Computed values

Q: What does PBE+D3(BJ) give for Pt2 Se6 V1 (space group No. 12)?
A: The mean spacing of the layers is 5.164 Å.